Calculations on rhombohedral Hf2AsN in R3m with r²SCAN yield an incompressibility of 188 GPa.
Calculations on rhombohedral La6RhIr2Pd in R3 with r²SCAN yield an incompressibility of 47 GPa.
Calculations on Y3Pt2AuZn3 in P-62m with r²SCAN yield an incompressibility of 106 GPa.
With r²SCAN, we obtain for monoclinic FeCuSb4 in P2/m an incompressibility of 67 GPa.
With r2SCAN+rVV10, we obtain for tetragonal Ba2Ag3Se2S2 in I4/mmm an incompressibility of 51 GPa.
Calculations on rhombohedral InTeS2 in R-3m with r2SCAN+rVV10 yield an incompressibility of 65 GPa.
With r²SCAN, we obtain for orthorhombic Mg2Rh3Sn in Cmmm an incompressibility of 148 GPa.
Calculations on rhombohedral Ba8PdPt3 in R-3m with r2SCAN+rVV10 yield an incompressibility of 15 GPa.